Computed values

Cl at the Σ3 (111)[1-10] symmetric tilt grain boundary in bcc Mo, most stable interstitial site, one solute atom per 0.69 nm² / r2SCAN (remark: this method missed its lab check) / solute segregation energy, referenced to a substitutional site in bulk Mo (negative values favour segregation) -1.82 eV